Simulation summary

Within r²SCAN ΔSCF, an In atom (with a share of the trapped electrons; neighbours O at 2.13, 2.14, 2.21 and 2.24 Å; nearest metal In at 2.81 Å; 1.72 Å from the defect) at an O vacancy (charge 0; the missing O was bonded to 2 In and 1 Ga; nearest metals In at 1.7 Å, In at 1.8 Å, Ga at 2.2 Å, Ga at 2.9 Å and In at 3.4 Å) in amorphous InGaZnO4 of low density (5.24 g/cm³) (remark: not checked against measurements; a learned potential made the glass) is found to have an In 3d BE shift vs. mean In BE of the defect-free film of -0.63 eV. Within HSE06 ΔSCF on r²SCAN geometries, an In atom (with a share of the trapped electrons; neighbours O at 2.08, 2.31, 2.38 and 2.38 Å; nearest metal Zn at 2.53 Å; 2.63 Å from the defect) at an O vacancy (charge 0; the missing O was bonded to 2 In and 2 Zn; nearest metals Zn at 1.7 Å, In at 2.2 Å, In at 2.6 Å, Zn at 3.0 Å and Ga at 3.1 Å) in a-In–Ga–Zn–O with cation ratio In:Ga:Zn = 1:1:2 (remark: not checked against measurements; a learned potential made the glass) is found to have an In 3d BE shift vs. mean In BE of the defect-free film of -0.53 eV. An In atom (neighbours O at 2.02, 2.07, 2.09, 2.23 and 2.37 Å; nearest metal Ga at 3.28 Å; 2.66 Å from the defect) at interstitial H (charge +1; as a hydroxyl; nearest metals Ga at 2.4 Å, In at 2.6 Å, In at 2.7 Å, In at 3.0 Å and Ga at 3.3 Å) in a-In–Ga–Zn–O with cation ratio In:Ga:Zn = 2:2:1 was studied in HSE06 ΔSCF on r²SCAN geometries (remark: not checked against measurements; a learned potential made the glass; includes a lasting rearrangement of the glass; without the cell's charged background, about 0.2 eV higher per unit of positive charge), where its In 3d BE shift vs. mean In BE of the defect-free film equals 0.43 eV. An In atom (neighbours O at 2.02, 2.11, 2.16, 2.20 and 2.47 Å; nearest metal In at 3.12 Å; 2.2 Å from the defect) at an O vacancy (charge +2; the missing O was bonded to 4 In; nearest metals In at 2.2 Å, In at 2.5 Å, In at 2.9 Å, In at 3.0 Å and In at 3.6 Å) in amorphous In2O3 was studied in LAK ΔSCF on r²SCAN geometries (remark: not checked against measurements; a learned potential made the glass; without the cell's charged background, about 0.2 eV higher per unit of positive charge), where its In 3d BE shift vs. mean In BE of the defect-free film equals 0.85 eV.